First-principles data

[DFT (PBEsol)] orthorhombic Ti2Rh (space group Cmcm, #63), (001) face, 8.7 Å slab: surface energy = 2.14 J/m²
[vdW-DF-cx] monoclinic ScNi8P2 (space group C2/m, #12), (001) face, 13.4 Å slab (remark: doubtful: it includes the strain energy of another functional's geometry): surface energy = 2.46 J/m²
[vdW-DF2] hexagonal AuAl (space group P6_3/mcm, #193), (0001) face, 4.8 Å slab (remark: doubtful: it includes the strain energy of another functional's geometry): surface energy = 0.37 J/m²
[HSE06 hybrid DFT] orthorhombic Ag2HgGeS2Te2 (space group Fmm2, #42), (110) face, 15.0 Å slab (remark: doubtful: it includes the strain energy of another functional's geometry): surface energy = 0.19 J/m²
[HSE06 hybrid DFT] cubic TaGe (space group P2_13, #198), (001) face, 10.2 Å slab (remark: doubtful: it includes the strain energy of another functional's geometry): surface energy = 2.10 J/m²
[DFT-LDA] hexagonal CrAl3 (space group P6_3/mmc, #194), (0001) face, 9.1 Å slab (remark: doubtful): surface energy = 1.12 J/m²
[PET-OMat-S (machine-learned potential)] L12 TaCo3, (311) face, 5.4 Å slab: surface energy = 2.90 J/m²
[r2SCAN meta-GGA] monoclinic In2Te (space group C2/m, #12), (110) face, 12.4 Å slab (remark: doubtful: it includes the strain energy of another functional's geometry): surface energy = 0.30 J/m²
[r2SCAN meta-GGA] tetragonal Mg2Sc2Pd (space group I4/mmm, #139), (110) face, 6.9 Å slab: surface energy = 1.08 J/m²
[PET-OMat-S (machine-learned potential)] monoclinic ordered RbCl0.8I0.2 (space group C2/m, #12), (100) face, 6.8 Å slab: surface energy = 0.28 J/m²
[MACE-MPA-0 (machine-learned potential)] rhombohedral Al2NP (space group R3m, #160), (11-20) face, 3.5 Å slab: surface energy = 0.64 J/m²
[DFT (PBEsol)] orthorhombic RbK2Cl3 (space group Immm, #71), (010) face, 9.5 Å slab: surface energy = 0.12 J/m²